DFT results

bare TiN(100) slab, reaction [C4H9S]* + TiBr4 → Br* + [C4H9S]TiBr3 at a full inhibitor layer of butanethiol (bound by BuSH → C4H9S* + ½ H2; 5.6 per nm²), 1.78 nm² cell, gas at 10 Pa by transition-state theory on r²SCAN+rVV10 (remark: not checked against measurements; a higher saddle may lie on the way; from a constrained structure, not a true saddle; the reference layer relaxed to a lower form; the top may be a constrained point on the way into the layer; with estimated vibrations) → Arrhenius activation energy for reaction from the adsorbed state (400 °C) 2.72 eV, log10(ν / s⁻¹) of the reaction out of the adsorbed state at 400 °C 12.0, common logarithm of the forward reaction rate coefficient (per second, from the adsorbed state) at 400 °C -8.3, lg of the reactive collision probability at the surface at 400 °C -23.1
amorphous HfO$_{2}$ with 6.7 OH/nm², reaction C8H17S* + H2O → OctSH + OH* at a full inhibitor layer of 1-octanethiol (bound by OctSH + OH* → C8H17S* + H2O; 4.2 per nm²), 1.19 nm² cell by optB88-vdW//r²SCAN+rVV10 (remark: r2SCAN+rVV10 missed its lab check on layers' densities and losses; one patch of a glass that a learned potential made) → reaction barrier from the adsorbed state 0.84 eV, E$_{TS}$ relative to the separated reactants -0.22 eV, reaction energy from the separated reactants to the adsorbed products -1.39 eV, overall energy change of reaction from isolated reactants to isolated products 0.69 eV, desorption energy of the gaseous by-product 2.08 eV
methylated amorphous SiO2 (a model of SiOCH), with 2.8 Si-CH3 and 1.4 OH per nm², bis(cyclopentadienyl)nickel adsorbed on a full inhibitor layer of (dimethylamino)trimethylsilane (bound by SiMe3(NMe2) + H* → SiC3H9* + C2H7N; 0.7 per nm²), 1.45 nm² cell, gas at 10 Pa by transition-state theory on r²SCAN+rVV10 (remark: not checked against measurements; one patch of a glass that a learned potential made; the slab may have a lower form; with estimated vibrations) → log10 θ$_{eq}$ of the intact molecule at 250 °C, neglecting reactions -7.5
amorphous WO3 with 4.1 OH per nm² (a model of tungsten's native oxide), reaction Mo(PhEt)2 → C16H19Mo* + H* (by C-H scission; Mo(PhEt)2 = bis(ethylbenzene)molybdenum), 1.46 nm² cell by optB88-vdW//r²SCAN+rVV10 (remark: r2SCAN+rVV10 missed its lab check on barriers; a lower path may exist; an electron probably moves on adsorption; one patch of a glass that a learned potential made; the adsorbed molecule is an ion) → reaction barrier from the adsorbed state 3.24 eV
amorphous MoO3 with 4.1 OH per nm² (a model of molybdenum's native oxide), reaction Ru(EtCp)2 → C14H17Ru* + H* (by C-H scission, and then H2O leaves to the gas; Ru(EtCp)2 = bis(ethylcyclopentadienyl)ruthenium) at a full inhibitor layer of butanethiol (bound by BuSH + OH* → C4H9S* + H2O; 4.1 per nm²), less one molecule per cell,, 1.46 nm² cell, gas at 10 Pa by transition-state theory on r²SCAN+rVV10 (remark: not checked against measurements; one patch of a glass that a learned potential made; with estimated vibrations) → log10(ν / s⁻¹) of the reaction out of the adsorbed state at 250 °C 11.2, common logarithm of the forward reaction rate coefficient (per second, from the adsorbed state) at 250 °C -6.8
amorphous Si$_{3}$N$_{4}$ with surface densities of 4.3 NH$_{2}$ and 4.3 NH per nm², reaction N-H* + HfCl4 → N-HfCl3* + HCl at a full inhibitor layer of pinacolborane (bound by HBpin + H* → BC6H12O2* + H2; 1.7 per nm²), less one molecule per cell,, 1.16 nm² cell, gas at 10 Pa by transition-state theory on r²SCAN+rVV10 (remark: not checked against measurements; its edge-sharing tetrahedra may be unusually reactive; one patch of a glass that a learned potential made; the slab has a lower form; with estimated vibrations) → log10[k$_{des}$(product) (s⁻¹)] at 250 °C 10.8, lg of the reactive collision probability at the surface at 250 °C 0.0
ruthenium (0001) surface with an ordered (2×2) oxygen adlayer in hcp hollows at 1/4 monolayer coverage, reaction Ru(tmm)(CO)3 → C7H5O3Ru* + H* (by C-H scission, on the surface's metal atoms; Ru(tmm)(CO)3 = tricarbonyl(trimethylenemethane)ruthenium) at a full inhibitor layer of (dimethylamino)trimethylsilane (bound by SiMe3(NMe2) → SiC3H9* + C2H6N*; 1.1 per nm²), 1.76 nm² cell, gas at 10 Pa by transition-state theory on optB88-vdW//r²SCAN+rVV10 (remark: not checked against measurements; no path to this product was searched; the inhibitors move aside, over an unknown barrier; with estimated vibrations) → log k$_{b}$ (base 10, backward reaction, s⁻¹) at 250 °C 8.5
bare cubic-phase TaN(100) with a distortion, reaction Hf(NMe2)4 → C8H23HfN4* + H* (by C-H scission, on the surface's metal atoms; Hf(NMe2)4 = tetrakis(dimethylamido)hafnium) at a full inhibitor layer of bis(dimethylamino)dimethylsilane (bound by SiMe2(NMe2)2 → SiC4H12N* + C2H6N*; 1.3 per nm²), less one molecule per cell,, 1.54 nm² cell by rev-vdW-DF2//r²SCAN+rVV10 (remark: not checked against measurements; its electronic state is in doubt; the ideal slab's distortion is peculiar to this cell) → E$_{TS}$ relative to the separated reactants -2.79 eV, reaction barrier from the adsorbed state 0.23 eV, ΔE$_{TS}$ = E$_{TS}$(with inhibitor) − E$_{TS}$(without inhibitor), best site on each surface 0.05 eV, reaction energy from the separated reactants to the adsorbed products -3.47 eV